DFT results

Q: What does binary-encounter-Bethe (BEB) theory on Hartree-Fock orbitals with an ωB97M-V threshold give for gaseous Re(OH)2 (name: dihydroxorhenium) (remark: not checked against measurements; its ionization threshold is unsure; Hartree-Fock's electronic state may differ from DFT's; a ground state's spin is unsure)?
A: The peak electron-impact total ionization cross section (TICS) is 8.58 Å² and the electron ionization (EI) cross-section peak energy is 82 eV.